First-principles data

AgCuAl (#40) by GGA-PBEsol → bulk modulus 127 GPa
LiTi₂C (#160) by GGA-PBEsol → bulk modulus 70 GPa